Within DD-PBE0 on HSE06 geometries, the $\mathrm{Zr_{Al}}$-$\mathrm{Sc_{Al}}$ associate in AlN (charge 0, spin 1/2, about C1 symmetry, nucleus: Al with 4 N at 1.88 to 1.89 Å, 3.2 Å from the atom with the most spin) is found to have a ²⁷Al quadrupolar coupling constant of 1.67 MHz and a Voronoi spin population of the atom of 0.004 electrons. Within PBEsol on HSE06 geometries, Ir on Al's site in α-Al2O3 [R-3c] (charge +3, spin 3/2, about C3 symmetry, nucleus: Al with 6 O at 1.78 to 2.15 Å, 2.79 Å from the atom with the most spin) is found to have a ²⁷Al quadrupolar coupling constant of 12.3 MHz and a Voronoi spin population of the atom of 0.004 electrons.